Calculated properties

1. S₆TiVZr, 2D sheet: DFT-PBE calculated band-gap energy 0.00 eV
2. Cr₂MoSi₆ in C222: DFT-PBEsol calculated direct gap Eg,dir 0.398 eV
3. Ba₂F₁₂TaY in C222: DFT-PBEsol (remark: doubtful: the differences between the cells may be largely numerical noise or rounding) effective mass of electrons 6.67 m_e
4. cesium telluride in P6₃/mmc: DFT (LDA) calculated band-gap energy 1.77 eV [measured: Cs2Te (Pnma): band gap 3.3 eV]